DFT results

We ran r2SCAN on Mg$_{2}$Pt$_{3}$Al (P$\bar{3}$m1) and found that its ε$_{2}$ at 3 eV excluding the intraband (Drude) term is 8.1 and its ε$_{2}$ at 5 eV excluding the intraband (Drude) term is 4.8. We ran r2SCAN on HfZr$_{3}$Sn$_{2}$N$_{2}$ (P3m1) and found that its ε$_{2}$ at 0.5 eV excluding the intraband (Drude) term is 41, its ε$_{2}$ at 0.75 eV excluding the intraband (Drude) term is 42, its ε$_{2}$ at 1 eV excluding the intraband (Drude) term is 41, its ε$_{2}$ at 1.25 eV excluding the intraband (Drude) term is 21, its ε$_{2}$ at 1.5 eV excluding the intraband (Drude) term is 17 and its ε$_{2}$ at 2 eV excluding the intraband (Drude) term is 19. When CuPdPtSe4 (Imma) is calculated with r2SCAN, the ε$_{2}$ at 3 eV excluding the intraband (Drude) term is 10 and the ε$_{2}$ at 5 eV excluding the intraband (Drude) term is 5.4. We ran r2SCAN on CaAuSi (P6$_{3}$/mmc) and found that its ε$_{2}$ at 3 eV excluding the intraband (Drude) term is 3.5 and its ε$_{2}$ at 5 eV excluding the intraband (Drude) term is 7.6.